Formula, Symmetry, Theory, Remark, Formation energy referenced to the P4/mmm phases of Ti3NbPd2 and Ti3NbPt2 [meV atom⁻¹]
Ti6Nb2PdPt3, I4mm, optB88-vdW, doubtful: it includes the strain energy of another functional's geometry, -7.048